formula  symmetry  theory  net magnetic moment μ [μ_B/atom]
EuNbN2  R-3m  GGA-PBE  0.00
BaHgO2  R-3m  GGA-PBE  0.00